First-principles data

VFeCoBe (R-3m) was studied in PBEsol, where its net moment equals 0.00 μB per atom.
ZrPdGe (Pnma) was studied in r2SCAN, where its net moment equals 0.00 μB per atom.
Within r2SCAN, Li2PdTeO6 (R3) is found to have a net moment of 0.00 μB per atom.
Within r2SCAN, trigonal Cs3Sb2Br9 (P-3m1) is found to have a net moment of 0.00 μB per atom.
ThSn2Se4 (I-42d) was studied in r2SCAN+rVV10, where its net moment equals 0.00 μB per atom.
PbPt2Te3 (P-3m1) was studied in r2SCAN+rVV10, where its net moment equals 0.00 μB per atom.
Within r2SCAN, GeP2 (Pnma) is found to have a net moment of 0.00 μB per atom.
Within r2SCAN+rVV10, Be24B4C11 (Imm2) is found to have a net moment of 0.00 μB per atom.
Lu2Hf5O13 (P1) was studied in PBE, where its net moment equals 0.00 μB per atom.
Li7CuFe2O10 (P-1) was studied in r2SCAN+U (remark: the magnetic order is undecided), where its net moment equals 0.10 μB per atom.
Within r2SCAN+rVV10, KAgBr3 (Pnma) is found to have a net moment of 0.00 μB per atom.
Within r2SCAN+rVV10, Sr2SnTe3 (Imm2) is found to have a net moment of 0.00 μB per atom.
Within r2SCAN, KNiCoSe2 (C222) is found to have a net moment of 0.00 μB per atom.
Na5InS4 (P21212) was studied in r2SCAN, where its net moment equals 0.00 μB per atom.
Lu2RhAl2 (Immm) was studied in PBE, where its net moment equals 0.00 μB per atom.
GeSbH4Cl3 (R3m) was studied in r2SCAN+D4, where its net moment equals 0.00 μB per atom.
Within r2SCAN, BaRh2P2 (I4/mmm) is found to have a net moment of 0.00 μB per atom.
Within r2SCAN, Mn2GeO6 (P-31m) is found to have a net moment of 0.00 μB per atom.
Within r2SCAN+rVV10, Li2PtS3 (C2/m) is found to have a net moment of 0.00 μB per atom.
Within r2SCAN, Sr3W2O9 (R-3m) is found to have a net moment of 0.00 μB per atom.
MgBe2F6 (I-42m) was studied in r2SCAN, where its net moment equals 0.00 μB per atom.
Within r2SCAN, CeFe3Al2 (Cmmm) is found to have a net moment of 1.05 μB per atom.
Ba2BiF (Cmce) was studied in r2SCAN, where its net moment equals 0.00 μB per atom.
Within PBE, MgCoH3 (Pm-3m) is found to have a net moment of 0.00 μB per atom.